Calculations on Ga2STe2 (Imm2, No. 44) (at a pressure of 6 GPa) with r²SCAN yield a lowest optical phonon at the zone centre (negative if imaginary) of 63.19 cm⁻¹, a mean electronic relative permittivity of 8.951 and a long-wavelength refractive index (mean over directions) of 2.992.
Calculations on Ti2Se (P63/mmc, No. 194) ((0001) biaxial strain, ε = -3.6%) with PBEsol yield a lowest optical phonon at the zone centre (negative if imaginary) of 96.10 cm⁻¹.
Calculations on ZnPd2Cu (Fm-3m, No. 225) ((110) biaxial strain, ε = -0.8%) with r²SCAN yield a lowest optical phonon at the zone centre (negative if imaginary) of 157.2 cm⁻¹.
With HSE12, we obtain for zirconium monogermanide (ZrGe) (Cmcm, No. 63) ((001) biaxial strain, ε = +1.5%) a lowest optical phonon at the zone centre (negative if imaginary) of 99.71 cm⁻¹.
Calculations on Mo2Al (I4/mmm, No. 139) with PBEsol yield a lowest optical phonon at the zone centre (negative if imaginary) of 178.3 cm⁻¹, a resistivity from phonons at 300 K (in the basal plane) of 45.36 μΩ cm, a resistivity from phonons at 300 K (along c) of 33.49 μΩ cm, an electron-phonon coupling constant λ of 1.052 and an electrons' mean free path at 300 K of 3.028 nm.
Calculations on CoTeI (Pmmn, No. 59) (at a pressure of 2 GPa) with r2SCAN+rVV10 yield a lowest optical phonon at the zone centre (negative if imaginary) of 54.92 cm⁻¹.
Calculations on MgSe (P42/mnm) with optB88-vdW yield a lowest optical phonon at the zone centre (negative if imaginary) of 33.90 cm⁻¹.
With r²SCAN, we obtain for BeNaAgSiSe4 (I-4) (-0.8% uniaxial strain along [110]) a lowest optical phonon at the zone centre (negative if imaginary) of 41.01 cm⁻¹, a mean electronic relative permittivity of 5.885 and a long-wavelength refractive index (mean over directions) of 2.426.
With GAM, we obtain for Ga2SnTe (I-42d, No. 122) a lowest optical phonon at the zone centre (negative if imaginary) of 50.51 cm⁻¹.
Calculations on AgAl3P2Te2 (P-4m2, No. 115) with r²SCAN yield a lowest optical phonon at the zone centre (negative if imaginary) of 32.93 cm⁻¹, a mean lattice thermal conductivity at 300 K of 3.340 W/(m K), a lattice thermal conductivity across the c axis at 300 K of 4.544 W/(m K), a lattice thermal conductivity along the c axis at 300 K of 0.932 W/(m K) and a mean lattice thermal conductivity at 300 K with a single isotope of each element of 3.362 W/(m K).
With PET-OMAD-S (machine-learned potential), we obtain for CaZn5O6 (C222) a lowest optical phonon at the zone centre (negative if imaginary) of 105.8 cm⁻¹, a mean lattice thermal conductivity at 300 K of 18.12 W/(m K) and a mean lattice thermal conductivity at 300 K with a single isotope of each element of 19.15 W/(m K).
With PBEsol, we obtain for CaMgAu2 (P4/mmm, No. 123) a lowest optical phonon at the zone centre (negative if imaginary) of 62.90 cm⁻¹.
Calculations on SiSSe (C2/m, No. 12) (at a pressure of 4 GPa) with HSE06+D3 yield a lowest optical phonon at the zone centre (negative if imaginary) of 89.43 cm⁻¹.
Calculations on EuCuSF (P4/nmm, No. 129) with SevenNet-l3i5 (machine-learned potential) yield a lowest optical phonon at the zone centre (negative if imaginary) of 67.26 cm⁻¹.
Calculations on 6H-carborundum ((10-10) biaxial strain, ε = +1%) with PBEsol yield a lowest optical phonon at the zone centre (negative if imaginary) of 138.2 cm⁻¹, a mean electronic relative permittivity of 7.231 and a long-wavelength refractive index (mean over directions) of 2.689. Measurements on unstrained SiC (6H, P63mc) find an electronic permittivity of 6.52 and a refractive index of 2.7.
Calculations on L10 TaIr (uniaxial ε_[100] = +1.5%, ε_⊥ = 0) with LDA yield a lowest optical phonon at the zone centre (negative if imaginary) of 123.4 cm⁻¹.
With HSE06, we obtain for Sr3Ti2ZrO9 (P-3m1) a lowest optical phonon at the zone centre (negative if imaginary) of 41.38 cm⁻¹.
Calculations on NaNiCl3 (R-3) with PBEsol yield a lowest optical phonon at the zone centre (negative if imaginary) of 100.4 cm⁻¹.
With PBEsol, we obtain for ordered K0.5Na0.5MgAs (P4mm, No. 99) a lowest optical phonon at the zone centre (negative if imaginary) of 86.52 cm⁻¹.
Calculations on Al5P3Sb2 (R3m) (-4.5% biaxial strain in the (10-10) plane, other dimensions held) with r²SCAN yield a lowest optical phonon at the zone centre (negative if imaginary) of 33.24 cm⁻¹.
Calculations on Pb5Sn3Se8 (R-3m, No. 166) (at the lattice parameters of Cd5Sn3Se8) with PBEsol yield a lowest optical phonon at the zone centre (negative if imaginary) of 27.85 cm⁻¹.
Calculations on ordered Mg0.25Zn0.75S0.25Se0.75 (Cm, No. 8) with PET-OMat-S (machine-learned potential) yield a lowest optical phonon at the zone centre (negative if imaginary) of 55.96 cm⁻¹.
With r²SCAN, we obtain for Fe3Ge (Fm-3m) (+2.4% uniaxial strain along [111]) a lowest optical phonon at the zone centre (negative if imaginary) of 172.2 cm⁻¹.
With r²SCAN, we obtain for MgY2ZrN4 (I-42m, No. 121) a lowest optical phonon at the zone centre (negative if imaginary) of 175.8 cm⁻¹, a mean electronic relative permittivity of 5.862, a long-wavelength refractive index (mean over directions) of 2.421 and a birefringence (extraordinary less ordinary index) of 0.050.